Simulation summary

| Crystal | Space group | System | Method | Remark | Result |
|---|---|---|---|---|---|
| Si(NHSiH3)3-NH2 + H2O reaction in aqueous solution (Si–N cleavage, silicon nitride cluster model) | - | 3 further explicit waters, in pure water, associative path | ωB97M-V/SMD//B3LYP-D4 | this method missed its lab check | Gibbs free energy of the reactant complex relative to the separated reactants at 25 °C 17.7 kJ/mol; G_rel of the 1st TS (forming Si–O bond, 25 °C, zero at separated reactants) 89.0 kJ/mol; G_rel of the intermediate (adduct, 25 °C, separated reactants as reference) 3.1 kJ/mol; G_rel of the product complex (25 °C, reference: infinitely separated reactants) -32.3 kJ/mol |
| the gas-phase dissociative ionization e⁻ + AsH(OH) → As(OH) + H⁺ + 2 e⁻ | - | - | ωB97M-V//ωB97X-D3(BJ) | not checked against measurements | thermochemical threshold at 0 K 16.27 eV |
| the reaction SiClF3* → SiClF2* + F* on Co/Si-terminated CoSi(100) | - | - | harmonic transition-state theory on rev-vdW-DF2 | this method missed its lab check on barriers; only an estimate, as no saddle converged | log10 of the forward rate constant in s⁻¹ at 200 °C 6.0; log10 of the forward rate constant in s⁻¹ at 300 °C 7.0; log10 of the forward rate constant in s⁻¹ at 400 °C 7.8; log10 of the reverse rate constant in s⁻¹ at 300 °C, per site at unit coverages 1.3; log10 of the reaction probability per gas-surface collision at 300 °C -5.7 |
| CoSi2 | Fm-3m | fluorite-type structure, under a constant hydrostatic pressure of 8 GPa, in shear on (001) along [110], other stresses relaxed, stress and strain counted from the hydrostatic state | r²SCAN | - | stiffness of the softest long-wavelength acoustic mode at a shear strain of 10.5% 13.2 GPa |
| the gas-phase dissociative electron attachment e⁻ + HNEt2 → CH3CHNHCH2CH3 + H⁻ | - | parent molecule: diethylamine | r²SCAN-D4//ωB97X-D3(BJ) | not checked against measurements | thermochemical threshold at 0 K 2.96 eV |
| α-quartz silicon dioxide | - | silicon–oxygen divacancy (VSi–VO), net spin 0 μB at charge +2 and 1 μB at charge +1, in a metastable form at charge +2 | HISS | a lower electronic state was found; it has rearranged away from the named sites; one charge is never the lowest (negative U); an unsure charge correction; such values missed their lab check | structural relaxation energy of the q = +1 state from the atomic positions of the q = +2 state 4.09 eV |
| amorphous In-Ga-Zn oxide (In:Ga:Zn = 1:1:4) | - | Zn atom (bonded to 4 O; 3.37 Å from the defect) at an O vacancy (charge 0; the missing O was bonded to 1 Ga and 2 Zn; nearest metals Ga at 1.5 Å, Zn at 1.7 Å, Zn at 1.7 Å, Zn at 3.4 Å and Zn at 3.4 Å) | LAK on r²SCAN geometries | such values missed their lab check; a learned potential made the glass | ⁶⁷Zn C_Q -19.2 MHz |
| gas-phase addition Ta((CH3)3CN)(N(CH3)2)3 + BH3 → TaH(BH2NC(CH3)3)(N(CH3)2)3 | - | - | transition-state theory with Eckart tunneling on r²SCAN-D4//ωB97X-D3(BJ) | not checked against measurements; in ωB97M-V at 300 °C it's limited by collisions, so only an upper bound; part of the path wasn't followed, so the barrier may be higher; overstated, as the saddle lies below the reactants; may be far slower at low pressure; the pair may be trapped as a complex | log₁₀ of the rate coefficient in cm³ molecule⁻¹ s⁻¹ at 100 °C in the high-pressure limit -9.2; log₁₀ of the rate coefficient in cm³ molecule⁻¹ s⁻¹ at 200 °C in the high-pressure limit -9.2; log₁₀ of the rate coefficient in cm³ molecule⁻¹ s⁻¹ at 300 °C in the high-pressure limit -9.1; log₁₀ of the rate coefficient in cm³ molecule⁻¹ s⁻¹ at 400 °C in the high-pressure limit -9.1 |
| P63mc 4H-SiC with 1.56% substitution of Si by Te (7.6×10²⁰ cm⁻³) | - | periodic array of neutral dopants, site beside 4 C (hexagonal), at the undoped r2SCAN lattice, site symmetry 3m, no spin-orbit coupling | LAK on r²SCAN geometries | not checked against measurements; another form is close in energy, and other methods may prefer it | ratio of doped to pristine conduction band velocity where E_F would lie with one electron per dopant, corrected for the array's zone folding 0.94; unfolded CB spectral weight at E_F assuming 1 e⁻ per dopant 78 %; projection of the conduction band onto Te atoms at the Fermi energy for one electron per dopant atom 6.6 %; projected weight of the undoped conduction band on the atom to be replaced, at the level one electron per dopant would reach 1.2 % |
| amorphous multicomponent oxide with In, Ga and Zn cations in a mole ratio of 2:2:1 | - | O atom (bonded to 1 In, 1 Ga and 1 Zn at 1.88 to 2.08 Å), defect-free, quenched sample 1 | HSE06 on r²SCAN geometries | such values missed their lab check; a learned potential made the glass | nuclear quadrupole coupling constant C_Q of ¹⁷O 3.65 MHz |
| aqueous equilibrium [MoO3(OH)]⁻ + C3H4O4 ⇌ [MoO2(C3H2O4)(OH)(H2O)]⁻ | - | ligand, in any protonation state: malonate | PBE0-D3(BJ)/SMD//B3LYP-D4 with no outer waters | not checked against measurements, and ωB97M-V/SMD's mean absolute error on binding constants is 8.1 log units | logarithmic equilibrium constant log K at 25 °C -0.2 |
| formation of Rh(CH3C(O)CHC(CH2)O)(acac)2* + H* from Rh(acac)3* on Rh(211) | - | acac: acetylacetonate | RPBE//rev-vdW-DF2 | this method puts whole depositions too far uphill | ΔE_r (each adsorbed species calculated separately) -0.10 eV |
| C (carbon) | Fd-3m | aluminum at a substitutional site (AlC), charge +1, 2 unpaired electrons, no free-carrier scattering, 1e20 defects/cm³ | HSE06 (partly with r²SCAN force constants) + T-matrix and Boltzmann transport | the same calculation in r2SCAN missed its lab check on dopants that give free carriers; leaves out scattering by the defect's spin or reorientation; rough, as its spin state depends on the k-points | κ_lat at 300 K with the defects modeled as pure mass disorder 1240 W m⁻¹ K⁻¹; κ_L (300 K, defect IFC perturbation only) 793 W m⁻¹ K⁻¹ |
| bare Ru(0001) surface | - | ordered monolayer of the thiol C12H10S (R-SH → RS* + ½ H2, R = biphenyl-4-yl), 3.97 molecules per nm², 2 per cell | r²SCAN+rVV10 on rev-vdW-DF2 geometries | not checked against measurements | energy of reaction per attached molecule starting from the unfunctionalised substrate and the gas (negative if downhill) -3.06 eV; φ (uncoated substrate) 5.17 eV |
| a single Ti adatom on bare α-Al2O3(0001) | - | unreacted with the surface | rev-vdW-DF2 | the same calculation in r2SCAN+rVV10 missed its lab check | adatom adsorption energy vs. free atom, sign chosen so that positive means bound 3.48 eV |
| BPSG oxide with atomic ratios B/Si = 3/14 and P/Si = 2/14 (simulation cell Si28B6P4O75) | - | reaction B-O + H2 → B-H + H-O of one molecule with one B-O bond, at one 1.37 Å bond picked as typical, with the attacked B bonded to 3 O, and the leaving O to 1 B and 1 Si at an angle of 138° to the bond | r²SCAN+rVV10 | barely checked against measurements; the glass is a bond-switching model; probably about 0.2 eV too low, to judge by coupled cluster on molecules | relative TS energy ΔE_TS (w.r.t. the gas-phase reactant and guest-free glass) 2.16 eV; activation energy E_a from the lowest-energy pre-reaction state at the bond 2.26 eV |
| amorphous In-Ga oxide (In:Ga = 1:1) | - | O atom (bonded to 2 In and 1 Ga; 3.80 Å from the defect) at interstitial H (charge -1; as H on metal; nearest metals Ga at 1.6 Å, Ga at 2.0 Å, Ga at 2.8 Å, In at 3.2 Å and In at 3.2 Å) | r²SCAN | not checked against measurements; a learned potential made the glass; usually not the lowest form at this charge; without the cell's charged background, about 0.2 eV higher per unit of positive charge; with the core hole its sign may differ | O 1s XPS binding energy shift (initial-state approximation) referenced to the mean of all O sites in the defect-free film -0.18 eV; defect-induced initial-state shift in the O 1s binding energy of the same atom 0.04 eV |
| amorphous multicomponent oxide with In, Ga and Zn cations in a mole ratio of 3:1:2 | - | O atom (bonded to 3 In and 1 Zn; 2.84 Å from the defect) at an O vacancy (charge +2; the missing O was bonded to 1 In and 2 Zn; nearest metals Zn at 2.2 Å, In at 2.6 Å, Zn at 2.9 Å, Zn at 3.2 Å and In at 3.2 Å) | HSE06 on r²SCAN geometries | such values missed their lab check; a learned potential made the glass | nuclear quadrupole coupling constant C_Q of ¹⁷O 3.56 MHz |
| a-Si3N4 surface bearing 4.3 NH2 groups and 4.3 NH groups per nm² | - | reaction N-H* + Ru(cymene)(chd) → N-Ru(chd)(cymene·H)* (Ru(cymene)(chd) = (1,3-cyclohexadiene)(p-cymene)ruthenium), 1.16 nm² cell | rev-vdW-DF2//r²SCAN+rVV10 | not checked against measurements; its edge-sharing tetrahedra may be unusually reactive; one patch of a glass that a learned potential made; the slab has a lower form | ΔE_r for forming the adsorbed products from the non-interacting reactants 0.49 eV |
| bare W(110) | - | reaction Mo(cht)(CO)3 → Mo(cht)(CO)2* + CO* (Mo(cht)(CO)3 = tricarbonyl(cycloheptatriene)molybdenum) at a full inhibitor layer of 3-hexyne (bound by hexyne → C6H9* + ½ H2; 3.4 per nm²), 1.48 nm² cell | r²SCAN+rVV10 | an unconfirmed saddle | d(Mo–C) of the reacting pair at the TS 3.19 angstrom; d(C–W) of the reacting pair at the TS 6.26 angstrom |
| La-doped polar orthorhombic (Pca2_1) ZrO2 with La on 6.25% of cation sites, compensating vacancies on 1.56% and uncompensated vacancies on 1.56% of the O sites | - | stress-free, one quasi-random Zr30La2O62 cell, uniform polarization reversal with the polar and spacer layers swapping roles | HSE06 on r²SCAN+rVV10 geometries | not checked against measurements | polarization reversal barrier 40.9 meV per formula unit |
| bare Si0.5Ge0.5(100), with buckled dimers (p(2×2)) | - | Al atom (in C4H10Al; bonded to 2 C, and to Ge of the surface) of reacted AlEt3 (split into C4H10Al (on Ge) and C2H5 (on Si)), coverage 0.82 per nm² | HSE06 ΔSCF on r²SCAN+rVV10 geometries | not checked against measurements; one random arrangement of the alloy; other products may be lower | Al 2p3/2 binding energy shift with respect to Al bound to 3 C in gas-phase triethylaluminum -0.91 eV |
| amorphous multicomponent oxide with In, Ga and Zn cations in a mole ratio of 1:1:2 | - | Zn atom (neighbours O at 1.89, 1.94 and 2.02 Å; nearest metal In at 3.04 Å; 1.84 Å from the defect) at an O vacancy (charge +1; the missing O was bonded to 2 In and 2 Zn; nearest metals Zn at 1.8 Å, In at 2.2 Å, In at 2.5 Å, Zn at 2.6 Å and Ga at 3.3 Å) | HSE06 on r²SCAN geometries | a learned potential made the glass; this form is never the stable one in HSE06 | s-channel spin population in the atom's projector augmented-wave sphere 0.031 electrons; p spin population ρ_p inside the atom's PAW sphere 0.035 electrons; d contribution to the atomic spin moment inside the PAW sphere 0.012 electrons |
| bond cleavage in MoOBr* yielding MoO* and Br* on the Mo/N-terminated (001) facet of β-phase Mo2N | - | - | RPBE//rev-vdW-DF2 | this method puts whole depositions too far uphill | ΔE_r (each adsorbed species calculated separately) 0.84 eV |